Formula & Symmetry & Case & Functional & Result \\
\hline
brownmillerite-type dicalcium aluminate & - & - & HISS & calculated maximum gap around the Fermi energy 6.248 eV; calculated energy of the lowest unoccupied state relative to the highest occupied state 6.248 eV \\
Lu1 Pb2 & I4/mmm & (101)-oriented surface, 3.6 Å film & r2SCAN+rVV10+SOC & calculated bandgap 0.00 eV \\